Computed values

compound & space group & system & method & remark & result \\
\hline
AlGa$_4$In$_2$As$_7$ & R3m, No. 160 & neutral In-on-Al antisite defect, 56-atom simulation cell & evGW0@r2SCAN & - & theoretical widest gap near the Fermi level 0.958 eV; theoretical gap between filled and empty levels 0.958 eV \\
SC16 GaAs & - & As-site Cl, 1 of 16 replaced & PET-OMat-S+D3(BJ) (machine-learned potential) & - & substitution energy -0.28 eV \\
RhScSr$_3$O$_6$ & R$\bar{3}$c, No. 167 & Rh-site Ir, 1 of 4 replaced & LDA & - & theoretical widest gap near the Fermi level 2.075 eV; theoretical gap between filled and empty levels 2.075 eV \\
Ga5Al3Se7S & P3m1 & P substituting for Se (site 3 of 7), 14.3% P & r2SCAN+rVV10 & doubtful & net spin moment of the cell 0.225 μB; largest spin moment on one atom 0.070 μB \\
GaCrTaC & P$\bar{3}$m1, No. 164 & (11$\bar{2}$0) surface plane, thickness t = 6.0 Å & r²SCAN & - & net magnetic moment 0.52 μB/atom \\
RhPt & I41/amd & (110) surface, 9.5 Å film & PBEsol & - & work function 5.06 eV \\
ZnMg$_3$O$_4$ & Imm2, No. 44 & (100) surface plane, thickness t = 3.5 Å & HISS & - & theoretical smallest direct gap 4.510 eV \\
In$_2$Rh & Fm$\bar{3}$m, No. 225 & - & PET-MAD-S 1.6 (machine-learned potential) & - & bulk modulus 102 GPa \\